Simulation summary

Within r²SCAN, a Mg dopant on a Ga site neighboring an O dopant on a P site (Mg_Ga–O_P) in GaP (charge 0, C3v symmetry, atom: the defect's Mg, with 1 O and 3 P as neighbours) (remark: the cell may be too small) is found to have a largest principal self-force constant with all other atoms frozen of 7.48 eV/Å², an on-site IFC (intermediate axis, other atoms fixed) of 6.69 eV/Å² and an on-site force constant along the softest direction (all other atoms fixed) of 6.68 eV/Å². An In atom (neighbours O at 2.03, 2.13, 2.21, 2.24, 2.36 and 2.43 Å; nearest metal Ga at 3.07 Å) in amorphous InGaO_x (In/Ga = 1/5) (defect-free, quenched sample 8) was studied in LAK ΔSCF on r²SCAN geometries (remark: not checked against measurements; a learned potential made the glass), where its indium 3d core-level binding energy minus its mean value in the film without defects equals 0.27 eV. Within r²SCAN + one-dimensional multiphonon theory with HSE06 coupling, a Mg dopant on an Al site neighboring a H interstitial defect (Mg_Al–H_i) in AlN (net spin 1 μB at charge +1 and 0 μB at charge 0) (remark: one charge would lose its carrier to a band; such values missed their lab check badly, and real capture can be far faster) is found to have a hole capture cross-section σ_p at 300 K via direct multiphonon emission, defect charge q = 0 before capture of 3.5e-18 cm². Within r²SCAN+rVV10, OH on clean TiC(100) (coverage 0.82 per nm², intact) (remark: at best metastable, as a reacted form is lower in r2SCAN+rVV10) is found to have an adsorbate net charge from Bader analysis of -0.59 e, a Φ(with adsorbate) − Φ(without adsorbate) of 0.22 eV and a magnitude of the net Hirshfeld spin moment on the adsorbate of 0.00 μB.